First-principles data

formula, system, theory, remark, log10(k/s⁻¹) from the adsorbed state at 250 °C
"W (110), bare", "reaction HfCp2Cl2 → Hf(C5H5)2Cl* + Cl* (HfCp2Cl2 = dichlorobis(cyclopentadienyl)hafnium) at a full inhibitor layer of bis(dimethylamino)dimethylsilane (bound by SiMe2(NMe2)2 → SiC4H12N* + C2H6N*; 1.3 per nm²), 1.48 nm² cell, gas at 10 Pa", transition-state theory on optB88-vdW//r²SCAN+rVV10, "not checked against measurements; its electronic state is in doubt; the inhibitors move aside, over an unknown barrier; with estimated vibrations", -0.6
amorphous Si3N4 with 4.3 NH2 and 4.3 NH per nm², "reaction N-H* + Ru(C6H6)(chd) → N-Ru(C6H6)(chd·H)* (Ru(C6H6)(chd) = (benzene)(1,3-cyclohexadiene)ruthenium) at a full inhibitor layer of acetylacetone (enol) (bound by Hacac + NH2* → C5H7O2* + NH3; 3.4 per nm²), 1.16 nm² cell, gas at 10 Pa", transition-state theory on HSE06-D3(BJ)//r²SCAN+rVV10, "not checked against measurements; from a constrained structure, not a true saddle; its edge-sharing tetrahedra may be unusually reactive; one patch of a glass that a learned potential made; the slab has a lower form; with estimated vibrations", -47.7
bare Cu(111), "reaction Hf(OtBu)4 → C16H35HfO4* + H* (by C-H scission; Hf(OtBu)4 = tetrakis(tert-butoxo)hafnium) at a full inhibitor layer of aniline (bound by aniline → C6H6N* + ½ H2; 5.4 per nm²), 1.48 nm² cell, gas at 10 Pa", transition-state theory on rev-vdW-DF2//r²SCAN+rVV10, "not checked against measurements; a surface atom is drawn up, over an unknown barrier; from a constrained structure, not a true saddle; with estimated vibrations", -19.7
"Ru (0001), bare", "reaction RuO4 → RuO4* (between the inhibitors) at a full inhibitor layer of CF3COOH (bound by CF3COOH → C2O2F3* + ½ H2; 6.3 per nm²), 1.57 nm² cell, gas at 10 Pa", transition-state theory on optB88-vdW//r²SCAN+rVV10, "not checked against measurements; from a constrained structure, not a true saddle; the inhibitors move aside, over an unknown barrier; the top may be a constrained point on the way into the layer; with estimated vibrations", -17.2
methyl-functionalized amorphous SiO2 (model of SiOCH) with 2.8 Si-CH3/nm² and 1.4 OH/nm², "reaction Ru(cymene)(chd) → Ru(cymene)* + chd (Ru(cymene)(chd) = (1,3-cyclohexadiene)(p-cymene)ruthenium), 1.45 nm² cell, gas at 10 Pa", transition-state theory on optB88-vdW//r²SCAN+rVV10, r2SCAN+rVV10 missed its lab check on sticking probabilities; a higher saddle may lie on the way; a lower path may exist; an upper limit; one patch of a glass that a learned potential made; the slab may have a lower form; with estimated vibrations, -21.1
non-crystalline HfO2 with 6.7 surface OH groups per square nanometer, "reaction Hf(NEtMe)4 → HfC12H32N4(H)* (in which the surface's O-H bond parts, with what it took from the surface in brackets; Hf(NEtMe)4 = tetrakis(ethylmethylamido)hafnium) at a full inhibitor layer of bis(dimethylamino)dimethylsilane (bound by SiMe2(NMe2)2 + H* → SiC4H12N* + C2H7N; 1.7 per nm²), less one molecule per cell,, 1.19 nm² cell, gas at 10 Pa", transition-state theory on ωB97M-V//r²SCAN+rVV10, not checked against measurements; crowded by its periodic images; one patch of a glass that a learned potential made; with estimated vibrations, 8.6
non-crystalline Al2O3 with 7.2 surface OH groups per square nanometer, "reaction O-[C4H12NSi]* + Hf(NMe2)4 → O-Hf(NMe2)3* + [C4H12NSi]NMe2 (Hf(NMe2)4 = tetrakis(dimethylamido)hafnium) at a full inhibitor layer of bis(dimethylamino)dimethylsilane (bound by SiMe2(NMe2)2 + H* → SiC4H12N* + C2H7N; 1.8 per nm²), 1.11 nm² cell, gas at 10 Pa", transition-state theory on ωB97M-V//r²SCAN+rVV10, "not checked against measurements; from a constrained structure, not a true saddle; one patch of a glass that a learned potential made; the slab has a lower form; with estimated vibrations", -7.8
amorphous MoO3 with 4.1 OH per nm² (a model of molybdenum's native oxide), "reaction O-H* + MoOCl4 → O-MoCl4(OH)*, 1.46 nm² cell, gas at 10 Pa", transition-state theory on optB88-vdW//r²SCAN+rVV10, "r2SCAN+rVV10 missed its lab check on sticking probabilities; an upper limit; from a constrained structure, not a true saddle; one patch of a glass that a learned potential made; with estimated vibrations", 1.2